First-principles data

Crystal	Symmetry	System	Functional	Remark	Result
trigonal SrRuTeO6	P312, No. 149	-2.4% axial strain along [0001] at fixed cross-section	DFT (PBEsol)	-	wavenumber of the lowest-lying optical phonon at the Brillouin zone centre (negative if imaginary) 136.1 cm-1
tetragonal La2AsSe	P4/mmm, No. 123	-	DFT (PBEsol)	-	wavenumber of the lowest-lying optical phonon at the Brillouin zone centre (negative if imaginary) 75.77 cm-1
orthorhombic Ca3TaN3	Cmcm, No. 63	-	DFT (PBEsol)	-	wavenumber of the lowest-lying optical phonon at the Brillouin zone centre (negative if imaginary) 37.30 cm-1; average κL at 300 K 5.450 W m⁻¹ K⁻¹; average lattice thermal conductivity of the isotopically pure crystal at 300 K 5.471 W m⁻¹ K⁻¹
rhombohedral Sn2Ge2STe3	R3m, No. 160	biaxial ε∥ = +1.5%, (0001) plane	DFT (r2SCAN)	-	wavenumber of the lowest-lying optical phonon at the Brillouin zone centre (negative if imaginary) 35.66 cm-1
Ba3MgO	Pm-3m	+1% biaxial strain in the (001) plane	DFT (LDA)	-	wavenumber of the lowest-lying optical phonon at the Brillouin zone centre (negative if imaginary) 42.44 cm-1
monoclinic Th3S3H3IBr2	Cm, No. 8	-	rVV10	-	wavenumber of the lowest-lying optical phonon at the Brillouin zone centre (negative if imaginary) 58.65 cm-1
tetragonal Ag2ZnPbTe4	I-42m, No. 121	2 GPa	MACE-MPA-0 (machine-learned potential)	-	wavenumber of the lowest-lying optical phonon at the Brillouin zone centre (negative if imaginary) 21.63 cm-1
orthorhombic GaInAsSb	Pmm2, No. 25	-	DFT (r2SCAN)	metallic, and in good metals electrons carry most of the heat; the lattice part leaves out scattering by electrons, so may be too high	wavenumber of the lowest-lying optical phonon at the Brillouin zone centre (negative if imaginary) 52.99 cm-1; average κL at 300 K 15.50 W m⁻¹ K⁻¹; average lattice thermal conductivity of the isotopically pure crystal at 300 K 15.62 W m⁻¹ K⁻¹